| Formula | Space group | Theory | Energy separation of the spin-split valence bands [meV] | k-linear spin-splitting coefficient of the valence band [eV Å] | Spin splitting of the conduction band [meV] | k-linear conduction-band spin-splitting coefficient [eV Å] |
|---|---|---|---|---|---|---|
| C₁₄H₁₆N₂O₂S₄ | P2₁/c | r²SCAN + spin-orbit coupling | 0.00 | 0.00 | 0.00 | 0.00 |
| CaSn₃P₄O₁₄ | P2₁/c | r²SCAN + spin-orbit coupling | 0.00 | 0.00 | 0.00 | 0.00 |